When a neutral O monovacancy (site 1 of 2) in Sn₂ZnFeO₆ [R3] (40-site supercell, all Δμ = 0 relative to the elemental phases) is calculated with DFT (PBEsol), the formation energy E_f is 3.7 eV. When a neutral Kr interstitial in BiAg₄Ba₂As₃ [P4̄m2] (30-site supercell, all Δμ = 0 relative to the elemental phases) is calculated with DFT (PBEsol) (remark: doubtful), the formation energy E_f is 4.0 eV.